DFT results

bare Ru(0001) substrate, ordered monolayer of the thiol C6H5F9S (R-SH → RS* + ½ H2, R = 1H,1H,2H,2H-perfluorohexyl), 3.17 molecules/nm², 2 per cell
functional: r2SCAN+rVV10 on rev-vdW-DF2 geometries
remark: not checked against measurements
energy change per molecule on reaction of the gas with the uncoated surface (negative if energy is released): -2.90 eV
Φ_bare: 5.17 eV

pristine (10-10) surface of wurtzite ZnO, ordered monolayer of the phosphonic acid C6H7O3P (R-PO(OH)2 → RPO3H* + H*, R = phenyl, H* on a surface anion), 2.98 molecules/nm², 1 per cell
functional: rev-vdW-DF2
remark: not checked against measurements
energy change per molecule on reaction of the gas with the uncoated surface (negative if energy is released): -3.52 eV
reaction energy per unit area relative to the uncoated surface and gas-phase molecules (negative = favorable): -10.5 eV/nm²

bare α-Al2O3(1-102), ordered monolayer of the carboxylic acid C11H5F17O2 (R-COOH → RCOO* + H*, R = 1H,1H,2H,2H-perfluorodecyl, H* on a surface anion), 3.08 molecules per nm², 3 per cell
functional: rev-vdW-DF2
remark: not checked against measurements
energy change per molecule on reaction of the gas with the uncoated surface (negative if energy is released): -3.65 eV
reaction energy per unit area relative to the uncoated surface and gas-phase molecules (negative = favorable): -11.2 eV/nm²

bare TiN(100) surface, ordered monolayer of the carboxylic acid C19H38O2 (R-COOH → RCOO* + ½ H2, R = octadecyl), 3.2 molecules/nm², 2 per cell
functional: optB88-vdW on rev-vdW-DF2 geometries
remark: not checked against measurements
energy change per molecule on reaction of the gas with the uncoated surface (negative if energy is released): -4.39 eV

bare Pt(111) substrate, ordered monolayer of the phosphonic acid C4H11O3P (R-PO(OH)2 → RPO3* + H2, R = butyl), 5 molecules/nm², 1 per cell
functional: optB88-vdW on rev-vdW-DF2 geometries
remark: not checked against measurements
energy change per molecule on reaction of the gas with the uncoated surface (negative if energy is released): -0.26 eV

bare rutile SnO2(110), ordered monolayer of the sulfonic acid C4H10O3S (R-SO3H → RSO3* + H*, R = butyl, H* on a surface anion), 3.11 molecules/nm², 2 per cell
functional: optB88-vdW on rev-vdW-DF2 geometries
remark: not checked against measurements; sensitive to the slab's thickness
energy change per molecule on reaction of the gas with the uncoated surface (negative if energy is released): -3.15 eV

bare GaN(10-10) surface, ordered monolayer of the thiol C2H6S (R-SH → RS* + H*, R = ethyl, H* on a surface anion), 4.06 molecules/nm², 2 per cell
functional: rev-vdW-DF2
remark: not checked against measurements
energy change per molecule on reaction of the gas with the uncoated surface (negative if energy is released): -2.80 eV
reaction energy per unit area relative to the uncoated surface and gas-phase molecules (negative = favorable): -11.3 eV/nm²

bare CoSi2(111), ending in a Si-Co-Si trilayer, ordered monolayer of the carboxylic acid C19H38O2 (R-COOH → RCOO* + ½ H2, R = octadecyl), 4.1 molecules/nm², 2 per cell
functional: r2SCAN+rVV10 on rev-vdW-DF2 geometries
remark: not checked against measurements
energy change per molecule on reaction of the gas with the uncoated surface (negative if energy is released): -2.89 eV
Φ_bare: 5.34 eV

bare Ni(111), ordered monolayer of the carboxylic acid C12H24O2 (R-COOH → RCOO* + ½ H2, R = undecyl), 3.85 molecules per nm², 1 per cell
functional: rev-vdW-DF2
remark: not checked against measurements
energy change per molecule on reaction of the gas with the uncoated surface (negative if energy is released): -1.71 eV
reaction energy per unit area relative to the uncoated surface and gas-phase molecules (negative = favorable): -6.6 eV/nm²
Φ_bare: 5.37 eV

uncovered (0001) surface of the hexagonal phase of La2O3, ordered monolayer of the thiol C10H5F17S (R-SH → RS* + H*, R = 1H,1H,2H,2H-perfluorodecyl, H* on a surface anion), 2.49 molecules/nm², 1 per cell
functional: optB88-vdW on rev-vdW-DF2 geometries
remark: not checked against measurements; includes a rearrangement of the surface
energy change per molecule on reaction of the gas with the uncoated surface (negative if energy is released): -2.21 eV

bare rutile GeO2(110), ordered monolayer of the alcohol C10H5F17O (R-OH → RO* + H*, R = 1H,1H,2H,2H-perfluorodecyl, H* on a surface anion), 3.74 molecules/nm², 2 per cell
functional: r2SCAN+rVV10 on rev-vdW-DF2 geometries
remark: not checked against measurements; sensitive to the slab's thickness; protons moved, so the layer isn't quite the equation's product
energy change per molecule on reaction of the gas with the uncoated surface (negative if energy is released): -2.42 eV

bare Ag(111), ordered monolayer of the sulfonic acid C6H6O3S (R-SO3H → RSO3* + ½ H2, R = phenyl), 3.47 molecules per nm², 1 per cell
functional: rev-vdW-DF2
remark: not checked against measurements
energy change per molecule on reaction of the gas with the uncoated surface (negative if energy is released): -1.02 eV
reaction energy per unit area relative to the uncoated surface and gas-phase molecules (negative = favorable): -3.5 eV/nm²
Φ_bare: 4.76 eV